Calculated properties

According to PBEsol, silver iron sulfide (AgFeS2) in P63/mmc, hexagonal has a reflectance at 589 nm of 40.31 %, a refractive index at 589 nm of 3.347, an extinction coefficient at 589 nm of 1.880, a refractive index at 193 nm of 1.403 and an extinction coefficient at 193 nm of 1.291.